crystal  space group  system  functional  formation energy [eV]
Ca-Pt-Ga compound Ca4PtGa3  Pmm2  neutral Vac_Ca, at the Ca-rich extreme  r²SCAN  1.79